cubic perovskite NaMoO3 was studied in DFT-r2SCAN, where its transparency bandwidth above the lowest plasmon energy equals 1.24 eV, its hyperbolic window width ΔE equals 0.00 eV, its C* equals 88, its CIE 1976 lightness (L*) equals 70, its color coordinate a* equals 43 and its color coordinate b* equals 77.

Within G0W0 with spin-orbit coupling, Ga4SnSb2Se (space group No. 121) is found to have a theoretical bandgap of 0.49 eV.

Within HSE06+D3, Sc2TeS2 (space group No. 164) is found to have a theoretical bandgap of 1.62 eV.

Within Meep, on r2SCAN, mu-Mo6Co7 is found to have a wire-grid polarizer extinction ratio at 193 nm of 14.2 dB and an optical transmission through the wire-grid polarizer (WGP) at 193 nm of 33 %.

a (0001)-oriented Sr3Ta6Si4O26 surface (space group No. 189) was studied in DFT-r2SCAN, where its surface energy σ equals 0.91 J/m^2.

Pb3SnTe4 (space group No. 123) was studied in r2SCAN+rVV10, where its lowest optical phonon frequency equals -40 cm^-1 and its highest Γ-point phonon frequency including LO–TO splitting equals 122 cm^-1.

Within Boltzmann equation in r2SCAN, with Au's mass set to 45, Sc3AuN (space group No. 74) (temperature: 300, grain: 20, mass of: Au, mass: 45.0) (remark: without scattering by electrons; metallic, and in good metals electrons carry most of the heat; the lattice part leaves out scattering by electrons, so may be too high) is found to have a b-direction κph at 300 K from the Peierls–Boltzmann equation at the r²SCAN level, with one element assigned a different atomic mass of 7.26 W/m·K, a c-axis lattice thermal conductivity at 300 K from the Boltzmann transport equation in r2SCAN with the atomic mass of one element altered of 7.69 W/m·K and an average lattice thermal conductivity at 300 K for a grain size of 20 nm (BTE, r2SCAN, atomic mass of one element modified) of 3.91 W/m·K.

Nd6IrO12 (space group No. 148) was studied in DFT-r2SCAN (remark: 4f moments left out), where its magnetic moment equals 0.00 μB/atom.

The (10-1) surface of Sr2CaWO6 (space group P21/c) was studied in r2SCAN+rVV10, where its surface energy σ equals 1.37 J/m^2.

Cr2P4O13 (space group P21/c) was studied in r2SCAN+U, where its E_form equals -2.44 eV per atom.

Ta2Ga3Al3 (space group P-4m2) was studied in DFT-r2SCAN, where its bulk elastic modulus equals 145 GPa.

Within DFT-r2SCAN, a (111)-oriented Fe8Si surface (space group No. 139) is found to have a surface energy σ of 2.43 J/m^2.